DFT results

| crystal | symmetry | theory | remark | net magnetic moment [μB per atom] |
|---|---|---|---|---|
| rock-salt SnTe | - | DFT-r2SCAN | - | 0.00 |
| Zn2GeSiN4 | P21 | r2SCANh | - | 0.00 |
| Br1 Nd1 Rh1 | #166 | rev-vdW-DF2 | 4f moments left out | 0.00 |
| La1 O6 Sb1 Ti1 | #149 | DFT-HSE06 | - | 0.00 |
| Hg2Cd2ZnTe5 | I-4m2 | r2SCAN+rVV10 | - | 0.00 |
| Ge3 Rh2 | #194 | DFT-r2SCAN | - | 0.00 |
| Ba1 Cd1 Ge1 Te4 | #40 | r2SCAN+rVV10 | - | 0.00 |
| Mg8Hg8Si16SbAs31 | P1 | r2SCANh | - | 0.00 |
| Fe4Ir | R-3m | DFT-r2SCAN | - | 2.43 |
| Mo2 O8 Sn1 | #13 | DFT-HSE06 | - | 0.00 |
| Ba5 O2 P2 | #46 | DFT-r2SCAN | - | 0.00 |
| As1 Bi2 Te1 | #166 | r2SCAN+rVV10 | - | 0.00 |